* unsupported (011) nanosheet comprising 8 cationic layers of m-Hf0.5Zr0.5O2 (P21/c), layered Hf/Zr ordering, 1 adsorbed HCl per face, 38 Å² surface cell: one-shot HSE06 on r2SCAN+rVV10 orbitals and geometries (remark: not checked against measurements; sensitive to the arrangement of H) change in ionisation energy from the bare film (from the bulk band edge, mean of both faces) 1.68 eV
* slab model of the orthorhombic Pca21 ZrO2 (001) surface (free-standing, 3 cation layers), P ∥ c, 2 H2O(ads) per face and 1 H⁺ transferred (+ face → − face) per 27 Å² cell: r2SCAN+rVV10 (remark: not checked against measurements; the bare film is only metastable; sensitive to the arrangement of H) change in ionisation energy from the bare film (from the bulk band edge, mean of both faces) -1.44 eV